First-principles data

TPSS predicts that SrCuS<sub>2</sub> in P4/mmm, no. 123 (remark: doubtful: it includes the strain energy of another functional's geometry) has a formation energy of -1.08 eV per atom.
DFT (LDA) gives TiPtPb in F-43m a B<sub>0</sub> of 147 GPa.